Computed values

compound; system; functional; remark; result
amorphous HfSiO₄ network; reaction Si-O + H2 → Si-H + H-O of one molecule with one Si-O bond, scission of one 1.6 Å bond chosen for its low-energy product, with 4 O around the attacked silicon and 2 Si subtending 130° at the leaving oxygen; r²SCAN+rVV10; "a learned potential made the glass; the attacked bond doesn't fully break"; "ΔE_ZPE at the TS (vs. free gas + empty glass) 0.10 eV; change in zero-point energy on reaction (from the free molecule and the empty glass) 0.26 eV"
process SnH₃I(g) + e⁻ → SnH₂I(g) + H⁺(g) + 2e⁻; -; PBE0-D3(BJ)//ωB97X-D3(BJ); not checked against measurements; thermodynamic energy threshold E_thr at 0 K 16.60 eV
rutile TiO₂ with 1 Ti replaced by Sn in a supercell of 8 formula units; (001) film at -2% biaxial strain, space group Immm, the ideal rutile cell's axes a ≤ b; r²SCAN+rVV10; "this method missed its lab check; functionals give different space groups; r2SCAN+rVV10 missed a lab check of how strain shifts anatase's soft mode; undoped rutile TiO2 comes out much too soft"; "wavenumber of the soft transverse optical phonon polarised along a 31 cm-1; ω_soft (E ∥ b) 31 cm-1; frequency of the soft mode polarized along c 78 cm-1; soft-mode fraction of the ionic dielectric constant along a 0.78; soft-mode fraction of the ionic dielectric constant along b 0.78; proportion of the ionic dielectric response along c arising from the soft phonon 0.65"
free-standing ZrO₂ slab (parent phase: monoclinic P21/c, orientation: (101), cation layers: 3); zero adsorbate coverage; r²SCAN+rVV10; "not checked against measurements; it may have no barrier to the lower form; only metastable"; "mean cation Bader charge Q_B in cation layer 1 from the surface, averaged over the upper and lower faces 2.53 e; mean cation Bader charge Q_B in cation layer 2 from the surface, averaged over the upper and lower faces 2.63 e"